First-principles data

Compound & Space group & Method & Result \\
\hline
RuVCl$_{6}$ & P31m & r2SCAN+U+rVV10 & site-projected magnetic moment of Ru -0.76 μB; site-projected magnetic moment of V 1.81 μB \\
CsPuGeSe$_{4}$ & P$\bar{1}$ & r2SCAN+rVV10 & site-projected magnetic moment of Pu 4.85 μB \\
NaPuSeS & R3m & r²SCAN & site-projected magnetic moment of Pu 4.76 μB; site-projected magnetic moment of Se -0.07 μB; site-projected magnetic moment of S -0.06 μB \\
CoAm$_{2}$(SO$_{4}$)$_{2}$(TeO$_{3}$)$_{2}$ & P$\bar{1}$ & r2SCAN+U & site-projected magnetic moment of Co -2.61 μB; site-projected magnetic moment of Am 5.46 μB \\
PuSi & Pnma & r²SCAN & site-projected magnetic moment of Pu 5.08 μB; site-projected magnetic moment of Si -0.05 μB \\
NaCuUSe$_{3}$ & Cmcm & r²SCAN & site-projected magnetic moment of Cu -0.05 μB; site-projected magnetic moment of U 2.03 μB \\
EuV2O2F8 & P-1 & r2SCAN+rVV10 & site-projected magnetic moment of Eu 6.31 μB; site-projected magnetic moment of V 0.21 μB; site-projected magnetic moment of O -0.04 μB \\
NbCoNiZn & F-43m & r²SCAN & site-projected magnetic moment of Nb 0.04 μB; site-projected magnetic moment of Co 1.45 μB; site-projected magnetic moment of Ni 0.59 μB \\
Tl3MnIn3Cl8 & R-3m & r2SCAN+U+rVV10 & site-projected magnetic moment of Mn 4.52 μB \\
BaCoPuSe3 & Cmcm & r2SCAN+rVV10 & site-projected magnetic moment of Co -1.92 μB; site-projected magnetic moment of Pu 4.82 μB \\
Sc$_{2}$N & I4$_{1}$/amd & r²SCAN & site-projected magnetic moment of Sc 0.15 μB \\
Sr$_{2}$Ca$_{3}$Ga$_{2}$ & C2/m & r²SCAN & site-projected magnetic moment of Ga 0.07 μB \\